[r2SCAN meta-GGA] WMo6 (space group C2/m), (001) surface, 5.2 Å film: density of states within about 0.2 eV of the Fermi energy = 1.188 states/eV per atom
[GGA-PBE] rhombohedral ordered Cs0.5Rb0.5F (space group R-3m, rhombohedral): unit-cell parameter a = 4.189 Å, cell length c = 20.59 Å, ρ_calc = 4.082 g/cm^3, mean NN distance = 2.937 Å, shortest interatomic distance = 2.908 Å